Computed values

compound, space group, system, method, remark, result, experimental value
Ba2Ge2RhRu, "P-4m2, no. 115", "substitutional Ni on the Rh site, 1 of 4 replaced", DFT (PBEsol), -, unit cell dimension a 4.251 Å; length of lattice vector c 8.465 Å; average bond length at the dopant site (4 nearest neighbors) 2.418 Å; per-atom volume change ΔV/V_0 0.108 %, -
Cs2BiF6, P-3m1, -, r2SCAN meta-GGA, -, unit cell dimension a 6.503 Å; length of lattice vector c 5.020 Å; crystal density 5.317 g cm⁻³; ⟨d_NN⟩ 2.350 Å; shortest interatomic distance 2.139 Å, -
AlIn4Sb5, "I-4, no. 82", "substitutional Ti on the Al site, 1 of 4 replaced", r2SCAN meta-GGA, -, unit cell dimension a 10.24 Å; length of lattice vector c 6.502 Å; average bond length at the dopant site (4 nearest neighbors) 2.734 Å; per-atom volume change ΔV/V_0 0.529 %, -
AgBHg2S4, "Pmn21, no. 31", "substitutional Se on the S site (site 3 of 3), 1 of 16 replaced", r2SCAN meta-GGA, -, unit cell dimension a 7.825 Å; length of lattice vector b 6.642 Å; length of lattice vector c 6.469 Å; average distance from the dopant site to its nearest neighbor 2.103 Å; per-atom volume change ΔV/V_0 0.916 %, -
InMnRh2, "P4/mmm, no. 123", at a (001) biaxial strain of -1%, DFT (PBEsol), -, unit cell dimension a 3.059 Å; length of lattice vector c 6.271 Å, -
La2PdRh2, "P4/mbm, no. 127", -, r2SCAN meta-GGA, -, unit cell dimension a 7.448 Å; length of lattice vector c 3.919 Å; crystal density 9.012 g cm⁻³; ⟨d_NN⟩ 2.807 Å; shortest interatomic distance 2.781 Å, -
TaNbWMo, F-43m, -, r2SCAN meta-GGA, -, unit cell dimension a 6.450 Å; crystal density 13.71 g cm⁻³; ⟨d_NN⟩ 2.793 Å; shortest interatomic distance 2.793 Å, "TaNbWMo (bcc, Im-3m): density = 13.75 g/cm³ (as-cast, near-equiatomic)"
Ga2Sc2Zr, "P4/mbm, no. 127", -, r2SCAN meta-GGA, -, unit cell dimension a 7.626 Å; length of lattice vector c 3.448 Å; crystal density 5.310 g cm⁻³; ⟨d_NN⟩ 2.772 Å; shortest interatomic distance 2.652 Å, -
Al5Co2, "P63/mmc, no. 194", "substitutional vanadium on the Al site (next to 6 Al and 6 Co), 1 of 20 replaced", r2SCAN meta-GGA, -, unit cell dimension a 7.610 Å; length of lattice vector c 7.521 Å; average bond length at the dopant site (12 nearest neighbors) 2.540 Å; per-atom volume change ΔV/V_0 -0.048 %, -
shandite-type Pb2Pd3Se2, -, "substitutional Sb on the Pb site (6-fold site), 1 of 8 replaced", r2SCAN meta-GGA, -, unit cell dimension a 6.042 Å; length of lattice vector c 14.44 Å; average bond length at the dopant site (6 nearest neighbors) 2.796 Å; per-atom volume change ΔV/V_0 -0.129 %, -
CuO3Si, "Pmma, no. 51", "substitutional Li on the Si site, x_Li = 12.5%", r²SCAN+D3(BJ), not the ground state, unit cell dimension a 8.261 Å; length of lattice vector b 2.831 Å; length of lattice vector c 4.619 Å; average bond length at the dopant site (4 nearest neighbors) 1.899 Å; per-atom volume change ΔV/V_0 -3.915 %, -
GaYZr2, "Cmcm, no. 63", -, r2SCAN meta-GGA, -, unit cell dimension a 4.312 Å; length of lattice vector b 20.72 Å; length of lattice vector c 4.243 Å; crystal density 5.978 g cm⁻³; ⟨d_NN⟩ 3.006 Å; shortest interatomic distance 2.982 Å, -